{"formula": "Ge dangling bond (backed by three O) with As in place of the Ge near the interface of GeO2 on Ge(001)", "case": "3.6 angstroms inside the GeO₂ (amorphous) from interface 2", "xc": "r2SCAN meta-GGA", "remark": "one site in one model; shallow levels aren't counted", "single stable charge state over the full range of E_F in the Ge gap [e]": 0.00}
{"formula": "Ge_3≡Ge• + F near the SiO₂/Ge(001) interface", "case": "1.0 angstroms inside the germanium from interface 2", "xc": "HSE06 hybrid DFT", "remark": "one site in one model; shallow levels aren't counted; a lower structure may be missing", "single stable charge state over the full range of E_F in the Ge gap [e]": 0.00}
{"formula": "an O vacancy near the interface of HfO2 on Ge(001)", "case": "5.7 Å into the amorphous HfO2 from interface 1, the upper (001) face of Ge against HfO2, at a site bonded to 3 Hf", "xc": "TASK", "remark": "one site in one model; shallow levels aren't counted; a lower structure may be missing", "single stable charge state over the full range of E_F in the Ge gap [e]": 2}
{"formula": "Ge_2O≡Ge• dangling bond with added SH, near the Al₂O₃/Ge(001) interface", "case": "top interface Al₂O₃/Ge(001), no. 1, 0.8 Å on the Ge side", "xc": "HISS", "remark": "one site in one model; shallow levels aren't counted; a lower structure may be missing", "single stable charge state over the full range of E_F in the Ge gap [e]": 0.00}